Compound  Symmetry  Case  Functional  Remark  ΔE$_{sub}$ [eV]
zirconium oxysulfide  P2$_{1}$3  Cl substitutional on S, 1 out of 8  PET-OMat-S (machine-learned potential)  -  -0.28
zinc telluride  F-43m  Se substitutional on Te, 1 out of 16  MACE-MPA-0 (machine-learned potential)  -  -0.32
3R-tungsten disulfide  R3m  P substitutional on S (site 1 of 2), 1 out of 24  r2SCAN+rVV10+SOC  doubtful: it includes the strain energy of another functional's geometry  1.86
Ge2SiC3  Cm  In substituting for Ge (3-fold site), 1 in 12  PET-MAD-S 1.6 (machine-learned potential)  -  1.15
TiRuO$_{4}$  Cmmm  Ta substitutional on Ti, 1 out of 4  PBE  -  -0.09
In2AlAs3  I-4m2  Ga substituting for Al, 1 in 5  PET-MAD-S 1.6 (machine-learned potential)  -  0.39
PdAu  R-3m  Pt substitutional on Au, biaxially strained by -0.5% in the (0001) plane ({111} in cubic notation), substituted fraction 1/16  PW91  doubtful: it includes the strain energy of another functional's geometry  0.31
rutile-type iridium oxide  -  P substitutional on O, 1 out of 16  revPBE  -  2.19
HfZrGe$_{2}$O$_{8}$  I-4  Sb substitutional on Ge (site 2 of 2), 1 out of 4  PET-OMat-S (machine-learned potential)  -  2.41
perovskite RbVF$_{3}$  -  Sn substitutional on vanadium, 1 out of 8  PBEsol  -  1.66
HfZr$_{2}$CN$_{2}$  P3m1  H substitutional on N (next to 3 Hf and 3 Zr), 1 out of 8  r²SCAN  doubtful  3.28
Ge$_{9}$Si  I-4m2  Al substitutional on Ge (site 2 of 5), 1 out of 27  PET-OMat-S (machine-learned potential)  -  0.26